Calculated properties

Formula  Space group  System  Functional  Remark  Result
amorphous ternary oxide containing gallium and zinc in a mole ratio of 2 to 1  -  Ga atom (bonded to 5 O; 3.31 Å from the defect) at an O vacancy holding one H (charge -1; as H on metal; the missing O was bonded to 2 Ga and 1 Zn; nearest metals Ga at 1.4 Å, Zn at 1.8 Å, Ga at 2.2 Å, Ga at 3.1 Å and Ga at 3.2 Å)  LAK on r²SCAN geometries  such values missed their lab check; a learned potential made the glass; metals trap two of the electrons  quadrupole coupling C_Q of ⁷¹Ga -16.1 MHz
β-Si₃N₄(0001) with respective OH and NH surface densities of 6.0 and 6.0 nm⁻²  -  reaction O-H* + AlMe3 → O-AlMe2* + CH4 (first ligand exchange), 1.50 nm² supercell  r²SCAN+rVV10  one edge is a state of the slab's back  highest occupied level of the slab (before the step, relative to vacuum) -6.62 eV; lowest unoccupied level of the slab (before the step, relative to vacuum) -1.99 eV; highest occupied level of the slab (after the step, with any gaseous product gone, relative to vacuum) -6.17 eV
fourth transition state in the aqueous cleavage of the Si-N bond of Si(NH2)2(OH)-NHSiH3 (a cluster model of silicon nitride) by water  -  1 further explicit water, in pure water, associative path; at this point: Si-N breaks  B3LYP-D4/C-PCM  -  Si-N distance (bond to the leaving group) 2.428 Å; magnitude of the imaginary frequency 153 cm-1
amorphous In-Ga-Zn oxide (In:Ga:Zn = 1:1:2)  -  O atom (bonded to 2 Ga and 1 Zn; 3.11 Å from the defect) at an O vacancy with one H 2.2 Å away (charge -1; as H on metal; the missing O was bonded to 2 Ga and 1 Zn; the metals nearest to the vacant site are Ga at 1.6 Å, Zn at 1.7 Å, Ga at 2.7 Å, Zn at 3.1 Å and Zn at 3.2 Å)  r2SCAN  not checked against measurements; a learned potential made the glass; metals trap two of the electrons, and in HSE06 such forms are almost never as stable as charge +1; includes a lasting rearrangement of the glass; without the cell's charged background, about 0.2 eV higher per unit of positive charge; with the core hole its sign may differ  initial-state O 1s binding-energy shift (relative to its element's mean in the defect-free film) -0.01 eV; initial-state O 1s binding-energy shift (relative to the same atom without the defect) -0.23 eV
OH/H-terminated Si₀.₅Ge₀.₅(100) (OH on Si and H on Ge of each dimer, alternating sides along the row)  -  C atom (in C2H6Al; bonded to 3 H and Al; one of 2 alike) of reacted AlMe3 (split into C2H7AlO (with OH from the slab, with no bond to the surface) and CH3 (on Si)), at a coverage of 0.82/nm²  HSE06 ΔSCF on r²SCAN+rVV10 geometries  not checked against measurements; one random arrangement of the alloy; other products may be lower  core-level C 1s binding-energy shift (relative to C bonded to 3 H and Al in gaseous AlMe3) -1.28 eV
β-Ga₂O₃  C2/m  Be on the Ga site, charge 0, spin 1/2, on the Ga site with 4 O at a mean 1.84 Å, about Cs symmetry, nucleus: Ga with 4 O at 1.83 to 1.88 Å, 4.38 Å from the atom with the most spin  HSE06  -  quadrupole coupling eQVzz/h of ⁶⁹Ga 18.0 MHz; field-gradient asymmetry η 0.47; net spin on the atom (in its Voronoi cell) 0.000 electrons
amorphous ternary oxide containing indium and gallium in a mole ratio of 2 to 1  -  O atom (neighbours Ga at 1.82 Å (which has 4 O), Ga at 1.93 Å (5 O), In at 2.09 Å (6 O); 2.7 Å from the defect) at an O vacancy holding one H (charge -1; as H on metal; the missing O was bonded to 1 In and 2 Ga; nearest metals Ga at 1.7 Å, Ga at 1.9 Å, In at 1.9 Å, In at 3.2 Å and In at 3.3 Å)  HSE06 on r²SCAN geometries  such values missed their lab check; a learned potential made the glass; it may ionize in a larger cell; metals trap two of the electrons, and in HSE06 such forms are almost never as stable as charge +1  quadrupole coupling C_Q of ¹⁷O 5.57 MHz; field-gradient asymmetry η 0.17
cubic AlAs  F4̄3m  under negative hydrostatic pressure  r2SCAN  -  distance between the Al-As neighbours that the load stretches most (at 0% mean linear strain) 2.457 Å; distance between the Al-As neighbours that the load stretches most (at 0.8% mean linear strain) 2.477 Å; distance between the Al-As neighbours that the load stretches most (at 2% mean linear strain) 2.507 Å; distance between the Al-As neighbours that the load stretches most (at 4% mean linear strain) 2.556 Å; distance between the Al-As neighbours that the load stretches most (at 6% mean linear strain) 2.605 Å; distance between the Al-As neighbours that the load stretches most (at 8% mean linear strain) 2.654 Å
amorphous ternary oxide containing indium and zinc in a mole ratio of 5 to 1  -  12 O atoms (those within 4 Å of the defect) at an O vacancy (charge 0; the missing O was bonded to 2 In and 1 Zn; nearest metals Zn at 1.7 Å, In at 2.1 Å, In at 2.5 Å, Zn at 2.7 Å and In at 3.0 Å)  r2SCAN  not checked against measurements; a learned potential made the glass; it may ionize in a larger cell  mean initial-state O 1s binding-energy shift (relative to the same atoms without the defect) 0.18 eV
Ru(0001), with a quarter layer of O in hcp hollows (2×2)  -  surface O atom (bonded to 3 Ru, and to In of the adsorbate; 0.1 Å above the adsorbate-free surface's top heavy atom) beside the adsorbed product of the step InMe3 → InMe2* + Me*, coverage 0.99 per nm²  r²SCAN on r²SCAN+rVV10 geometries  the product may have lower forms  Bader charge of O (ground state) -1.07 e; Bader charge of O (with the core hole, counting its charge) -0.76 e
amorphous In-Ga-Zn oxide (In:Ga:Zn = 1:3:6)  -  O atom (bonded to 1 Ga and 2 Zn; 3.93 Å from the defect) at interstitial H (charge -1; as a hydroxyl; nearest metals Zn at 2.4 Å, Ga at 2.4 Å, Ga at 2.6 Å, Ga at 2.8 Å and Zn at 3.1 Å)  HSE06 on r²SCAN geometries  such values missed their lab check; a learned potential made the glass; metals trap two of the electrons, and in HSE06 such forms are almost never as stable as charge +1  quadrupole coupling C_Q of ¹⁷O 5.28 MHz
gas-phase dissociative ionization e⁻ + MgPhCl → MgCl + Ph⁺ + 2 e⁻  -  -  PBE0-D3(BJ)//ωB97X-D3(BJ)  not checked against measurements  thermochemical threshold energy at 0 K 11.15 eV
h-BN  P63/mmc  Mg on B's site next to Mg on B's site, at the measured lattice, charge 0  r2SCAN  such values missed their lab check  initial-state N 1s binding-energy shift from the perfect crystal (one atom 1.3 Å from the defect's centre) 0.53 eV; initial-state N 1s binding-energy shift from the perfect crystal (one atom 1.8 Å from the defect's centre) -1.57 eV; initial-state N 1s binding-energy shift from the perfect crystal (one atom 2.2 Å from the defect's centre) -2.40 eV; initial-state N 1s binding-energy shift from the perfect crystal (one atom 2.4 Å from the defect's centre) -1.80 eV; initial-state N 1s binding-energy shift from the perfect crystal (one atom 2.7 Å from the defect's centre) 1.20 eV; initial-state N 1s binding-energy shift from the perfect crystal (one atom 3.5 Å from the defect's centre, the lower in value of 2 sorts there) 0.91 eV
amorphous In-Zn oxide (In:Zn = 1:5)  -  Zn atom (bonded to 4 O; 3.07 Å from the defect) at an O vacancy (charge 0; the missing O was bonded to 1 In and 3 Zn; nearest metals In at 2.1 Å, Zn at 2.2 Å, Zn at 2.5 Å, Zn at 2.7 Å and Zn at 3.1 Å)  LAK on r²SCAN geometries  such values missed their lab check; a learned potential made the glass; it may ionize in a larger cell  quadrupole coupling C_Q of ⁶⁷Zn 28.7 MHz
cubic Nb  Im3̄m  substrate-free layer, 0.7 nm thick, parallel to the (110) plane, slab of 3 atomic layers, ordered F adlayer (6.4 atoms/nm²) on the top surface, 300 K, transport along [11̄1̄]  r2SCAN  not checked against measurements  ballistic conductance per width 9.24 G₀/nm; ballistic conductance per cross-sectional area 1.02 ×10¹⁵ S/m²; ratio to the bulk's ballistic conductance per area 0.550; ratio to the bulk's conductivity (at the same constant relaxation time) 0.410; ratio to the clean film's ballistic conductance (along the same crystal direction) 0.728
F-doped amorphous In-Ga-O (one F_O, In:Ga = 1:5)  -  for E_F at the conduction band minimum and ½F₂ and ½O₂ reservoirs, at the oxygen site formerly bound to gallium at 1.84, 1.90 and 1.98 Å  HSE06 (relaxed in HSE06)  a learned potential made the glass; not checked against measurements; one site in one model  formation energy (charge +1) -0.32 eV
WSi2  I4/mmm  C11b structure, in tension along [111], other stresses relaxed  r2SCAN  not checked against measurements; in r2SCAN an instability sets in before the peak  engineering tensile strain at the peak stress 17.5 %
monoclinic HfO₂  P2₁/c  Mg-C pair (Mg_Hf–C_O), charge 0, spin 1, on the O site with 3 Hf at a mean 2.08 Å, about C1 symmetry, nucleus: O with 4 Hf at 2.10 to 2.28 Å, 2.59 Å from the atom with the most spin  r²SCAN on HSE06 geometries  the ground state is unsure; in a test radical the isotropic part was over 25% off the all-electron value  isotropic ¹⁷O hyperfine coupling a -14.8 MHz; axial ¹⁷O hyperfine coupling b (A∥ = a + 2b) -3.27 MHz
Pb substituting for Al at the Σ5 (210)[001] symmetric tilt grain boundary in fcc Al  -  one Pb atom per 0.18 nm² of boundary, pulled along its normal at 0 K with the lateral lattice held, 32-site bicrystal 4.0 Å across at its narrowest with boundaries 15 Å apart, strain counted from the clean bicrystal's length, tension positive  RPBE  not fully relaxed  normal stress (at 21% strain) 2.9 GPa; normal stress (at 24% strain) 1.7 GPa
tetragonal MoSi₂  I4/mmm  substrate-free layer, 2.27 nm thick, parallel to the (110) plane, 10-layer slab at 300 K, current in the [11̄0] direction  r2SCAN  not checked against measurements  ballistic conductance per width (Fermi level shifted by -0.2 eV) 4.34 G₀/nm; ballistic conductance per width (Fermi level shifted by -0.1 eV) 4.38 G₀/nm; ballistic conductance per width (Fermi level shifted by +0.1 eV) 10.1 G₀/nm; ballistic conductance per width (Fermi level shifted by +0.2 eV) 9.98 G₀/nm
amorphous TiSi2O6  -  one triplet O2 molecule, at one cell's lowest site, centred 3.2 Å from the nearest atom of the undisturbed glass, closest contact O to Ti 2.95 Å  rev-vdW-DF2 on r²SCAN+rVV10 geometries  not checked against measurements; a learned potential made the glass; bonds of the glass change; the search can miss sites where the gas takes an electron or reacts  solution energy (from the free gas, negative if bound) -0.31 eV
(111)-oriented BaTiO₃/BaZrO₃ perovskite superlattice  -  2/2 cation-plane stacking, zero stress, P1 symmetry, pseudocubic a ≤ b ≤ c  PBEsol  not checked against measurements; functionals disagree on whether it's polar; the cell is polar, so this may be a frozen ferroelectric's response  ionic polarization from formal charges 8.2 μC/cm²
IrSi  Pnma  I migration by the interstitial mechanism, at rest I takes a site of Si and pushes that atom out, in the slowest direction, along [100]  PBEsol + harmonic transition-state theory on rescaled r²SCAN geometries and vibrations  not checked against measurements; the lowest interstitial has a host atom off its site, which may take a high barrier to reach; the small cell strains the interstitial, raising its energy; the small cell strains the saddle, raising its energy; one saddle of the network is mostly a move of host atoms, with an assumed prefactor; a lower path may have been missed; most of the impurity would be trapped at vacancies, so a measured diffusivity would be lower; reaching this path from the most stable site may cost more  log10 of the diffusivity in m²/s (100 °C) -43.9; log10 of the diffusivity in m²/s (400 °C) -27.4; log10 of the diffusivity in m²/s (800 °C) -19.7; activation energy of diffusion (Arrhenius slope at 400 °C) 2.74 eV; log10 of the diffusion prefactor D0 in m²/s (400 °C) -6.8
hexagonal La₂O₃(0001) + 1.7 HCl/nm² (adsorbed on the bare surface)  -  reaction HCl(g) → HCl(surface, split or whole), 1.20 nm² surface cell  rev-vdW-DF2//r²SCAN+rVV10  not checked against measurements  mean reaction energy (from zero up to this coverage) -1.82 eV; mean reaction energy (from 0.8 per nm² up to this coverage) -1.93 eV
the aqueous conversion of [Zr(C2H3O3)(OH)(H2O)5]²⁺ (dodecahedral, singlet, ligand bound by 1 alcohol OH and 1 carboxyl O, protonated at coordinated alcohol O) to [Zr(C2H2O3)(H2O)6]²⁺ (square antiprismatic, singlet, ligand bound by 1 alcohol O and 1 carboxyl O)  -  balanced by liquid water; ligand, in any protonation state: glycolate  ωB97M-V/SMD//B3LYP-D4 with 12 explicit outer waters and a learned potential's vibrations  not checked against measurements; unsure by about 10 kJ/mol  standard Gibbs energy change at 25 °C 4.0 kJ/mol
gaseous InH(NH2)  -  name: amidohydridoindium  binary-encounter-Bethe (BEB) theory on G0W0 levels//ωB97X-D3(BJ)  this method missed its lab check  peak total electron-impact ionization cross section 8.11 Å²
I on Se's site in free-standing monolayer InSe  -  -  dielectric-dependent range-separated hybrid r²SCAN  such values missed their lab check  transition level above valence band (+1/-1) 2.41 eV; transition level below conduction band (+1/-1) 0.76 eV; transition level relative to the vacuum level (+1/-1) -4.53 eV
third intermediate along the aqueous H₃PO₄ etching pathway of SiO₂, modeled as Si-O bond cleavage in the SiF₃-OSiH₃ cluster  -  4 further explicit waters, etchant at 1 mol/L, associative path; at this point: adduct  ωB97M-V/SMD//B3LYP-D4  -  Si-O Wiberg bond order (bond to the leaving group) 0.43; intrinsic atomic orbital charge on the central Si 1.96 e; intrinsic atomic orbital charge on the leaving O -0.84 e
amorphous In₂O₃ capped with amorphous HfO₂  -  O vacancy with added S (charge +6; 2.2 Å into the amorphous HfO2 from the interface; nearest its centre are S at 0.0 Å, O at 1.5 Å and O at 1.5 Å) in a stack  PBEsol on HSE06 geometries  atoms' shifts narrowly missed their lab check; one small model of the interface; includes a wider rearrangement of the stack  initial-state O 1s binding-energy shift caused by the defect (mean over 2 atoms 1.5 Å from the defect's centre, the lower in value of 2 sorts there) 2.72 eV; initial-state O 1s binding-energy shift caused by the defect (one atom 1.5 Å from the defect's centre, the higher in value of 2 sorts there) 3.05 eV; initial-state In 3d binding-energy shift caused by the defect (one atom 2.7 Å from the defect's centre) 1.04 eV; initial-state O 1s binding-energy shift caused by the defect (one atom 2.9 Å from the defect's centre) 0.74 eV; initial-state O 1s binding-energy shift caused by the defect (one atom 3.0 Å from the defect's centre) 0.87 eV; initial-state Hf 4f binding-energy shift caused by the defect (one atom 3.1 Å from the defect's centre, the lower in value of 2 sorts there) 0.79 eV
reaction RhCp(CO)2* → Rh(cyclo[CCHCHCHCH])(CO)2* + H* on Rh(211) precovered with 7.9 NH per nm²  -  surface cell area 1.78 nm²  optB88-vdW//rev-vdW-DF2  the same calculation in rev-vdW-DF2 missed its lab check on clean surfaces' barriers; the barrier may be too low, as DFT didn't follow the whole path; DFT didn't follow the whole path; the saddle is mainly another motion than the bond's breaking  energy of the transition state relative to the gas-phase reactant -1.92 eV
oxygen vacancy near the HfO₂/GaN(0001) interface  -  0.8 Å deep in a-HfO₂ on Ga-face GaN (0001), interface 1, 1 Ga + 2 Hf neighbours  HISS  one site in one model; shallow levels aren't counted; includes a wider rearrangement of the stack; a lower structure may be missing  stable charge with the Fermi level at the VBM of GaN 2 e; stable charge with the Fermi level at the CBM of GaN 0.00 e
a shorted capacitor of wurtzite Zn0.67Mg0.33O (0001) between Ti(0001) electrodes  -  8 cation planes thick, ordered alloy with zigzag chains of the rarer cation, hcp Ti strained to fit the film, single domain, planes counted from the interface that the polarization points away from  r²SCAN+rVV10  not checked against measurements; an electrode reconstructed; an interface reacted  out-of-plane polar cation-anion offset in cation plane 1 2.50 Å; out-of-plane polar cation-anion offset in cation plane 2 0.61 Å; out-of-plane polar cation-anion offset in cation plane 3 0.62 Å; out-of-plane polar cation-anion offset in cation plane 4 0.62 Å; out-of-plane polar cation-anion offset in cation plane 5 0.61 Å; out-of-plane polar cation-anion offset in cation plane 6 0.61 Å